Simulation summary

At the r2SCAN+U level, beta-FeSO₄ shows a vibrational free energy (50 K) of 91 meV/atom, a vibrational free energy (100 K) of 90 meV/atom, a vibrational free energy (200 K) of 81 meV/atom, a vibrational free energy (298 K) of 66 meV/atom, a vibrational free energy (600 K) of -11 meV/atom and a vibrational free energy (1000 K) of -164 meV/atom.
According to r2SCAN meta-GGA, Zn₂CaAs₂ (space group No. 164) has a vibrational free energy (50 K) of 27 meV/atom, a vibrational free energy (100 K) of 23 meV/atom, a vibrational free energy (200 K) of 3 meV/atom, a vibrational free energy (298 K) of -29 meV/atom, a vibrational free energy (600 K) of -170 meV/atom and a vibrational free energy (1000 K) of -416 meV/atom.
At the r2SCAN meta-GGA level, BaLiBS₃ (space group No. 14) shows a vibrational free energy (50 K) of 51 meV/atom, a vibrational free energy (100 K) of 48 meV/atom, a vibrational free energy (200 K) of 31 meV/atom, a vibrational free energy (298 K) of 6 meV/atom, a vibrational free energy (600 K) of -110 meV/atom and a vibrational free energy (1000 K) of -320 meV/atom.
According to r2SCAN+U, FeMgGe₂O₆ (space group No. 15) has a vibrational free energy (50 K) of 74 meV/atom, a vibrational free energy (100 K) of 73 meV/atom, a vibrational free energy (200 K) of 65 meV/atom, a vibrational free energy (298 K) of 51 meV/atom, a vibrational free energy (600 K) of -27 meV/atom and a vibrational free energy (1000 K) of -185 meV/atom.